Calculated properties

Q: What does HSE06-D3(BJ)//r2SCAN+rVV10 with a CCSD(T) cluster correction give for the etch step (*CH2)(*O)2SiF + HCl(g) → (*CH2)(*O)SiClF + *OH (HCl breaking the Si-O back bond; CH2 in place of one of the site's O neighbours) on α-cristobalite SiO$_2$(101) at a single-silanol coverage of 4.9 groups/nm² (1.63 nm² cell) (remark: r2SCAN+rVV10 missed its lab check on barriers)?
A: The energy barrier from the adsorbed reactants to the transition state is 1.69 eV, the barrier height relative to the separated reactants is 1.33 eV and the ΔE‡_rev is 0.45 eV.